Calculated properties

a free-standing (-111) film of 5 cation layers cut from monoclinic (P21/c) HfO2, with 2 H2O taken up on each face per 44 Å² cell | r²SCAN+rVV10 (remark: not checked against measurements) | ⟨M–O⟩ bond length of 3-coordinated surface O atoms 2.12 Å | mean net Bader charge of surface O coordinated to 3 metal atoms -1.32 e | ⟨M–O⟩ bond length of 4-coordinated surface O atoms 2.17 Å | mean net Bader charge of surface O coordinated to 4 metal atoms -1.35 e | average bond length of surface OH bonded to 1 metal atom 2.08 Å | average Bader charge of surface OH bonded to 1 cation -0.69 e
gaseous SnMe(NH2)3, name: triamido(methyl)tin | ωB97M-V//ωB97X-D3(BJ) (remark: not checked against measurements) | IE_v 8.97 eV | adiabatic IE 8.25 eV
Cu with native oxide, represented by Cu2O(100) bearing 5.6 bridging OH/nm², compared to a-SiO2 bearing 4.1 OH/nm², initial uptake of bis(cyclopentadienyl)dimethylhafnium with no inhibitor, precursor at 10 Pa | transition-state theory on rev-vdW-DF2//r²SCAN+rVV10 (no better than guessing on published processes) (remark: this method missed its lab check on sticking probabilities; first steps on ideal surfaces, not a film's selectivity; one patch of a glass that a learned potential made; the slab has a lower form; this approach missed its lab check on selectivity) | log10(rate on oxidised Cu / rate on SiO2) at 150 °C -3.4 | log10(rate on oxidised Cu / rate on SiO2) at 250 °C -4.0 | log10(rate on oxidised Cu / rate on SiO2) at 350 °C -4.0
zinc-blende Si0.5Ge0.5, nearest-neighbor Vac_{Si}–B_{Si} pair, an ordered alloy, charge 0, spin 1/2, about Cs symmetry, nucleus: Si with 4 Ge at 2.41 Å, 6.1 Å from the atom with the most spin | r²SCAN on HSE06 geometries | spin density integrated over the atom's Voronoi cell 0.014 electrons
reaction Sc(acac)2* → Sc(CH3C(O)CHC(CH2)O)(acac)* + H* on Al/Sc-terminated Al3Sc(111), acac: acetylacetonate | r²SCAN+rVV10//rev-vdW-DF2 (remark: this method puts whole depositions too far uphill) | energy of reaction with all species adsorbed separately -0.15 eV
Ta2C [P-3m1], interstitial H, most stable site, H taken from H2 gas | r²SCAN+rVV10 on rescaled r²SCAN geometries (remark: not checked against measurements) | heat of solution without zero-point correction -0.25 eV | solution energy including r2SCAN zero-point energy -0.14 eV
Cu(111) (clean surface), reaction [C6H6N]* + RuCp2 → C5H5* + [C6H6N]Ru(C5H5) (RuCp2 = bis(cyclopentadienyl)ruthenium) at a full inhibitor layer of aniline (bound by aniline → C6H6N* + ½ H2; 5.4 per nm²), 1.48 nm² cell, gas at 10 Pa | transition-state theory on optB88-vdW//r²SCAN+rVV10 (remark: not checked against measurements; a higher saddle may lie on the way; a surface atom is drawn up, over an unknown barrier; an inhibitor lifts off the surface, over an unknown barrier; from a constrained structure, not a true saddle; includes a rearrangement of the surface; the products lie above the transition state; the top may be a constrained point on the way into the layer; with estimated vibrations) | log10 of the net turnover frequency in s⁻¹ at 150 °C, neglecting competing reactions -33.8 | log10 of the net turnover frequency in s⁻¹ at 250 °C, neglecting competing reactions -26.4 | log10 of the net turnover frequency in s⁻¹ at 350 °C, neglecting competing reactions -21.5
the reaction HCl* + O* → OH* + Cl* on Al-terminated RuAl(100) | optB88-vdW//rev-vdW-DF2 (remark: the same calculation in rev-vdW-DF2 missed its lab check) | activation energy E_a (reference: reactants adsorbed separately) 0.11 eV